Computed values

With r2SCAN+D3(BJ), we obtain for ZnSc2SiO6 [R3, No. 146] a lowest q = 0 optical phonon frequency ν_opt (minus sign if imaginary) of 129.6 1/cm, an average electronic part of the relative permittivity of 4.100, an orientationally averaged refractive index in the long-wavelength limit of 2.025 and a birefringence Δn (ne − no) of -0.055.
With r2SCAN+rVV10, we obtain for Ca2PbBr6 [C2/m] a lowest q = 0 optical phonon frequency ν_opt (minus sign if imaginary) of 13.46 1/cm.